Simulation summary

Crystal; Symmetry; Case; Method; Result
BaAlGeH; P3m1; -2.25% uniaxial strain along [0001], other dimensions held; PBE0@PBE; calculated electronic band gap 1.64 eV
Sc2InAlN4; P2/m; -; PET-OMAD-S (machine-learned potential); ΔHf -1.25 eV atom⁻¹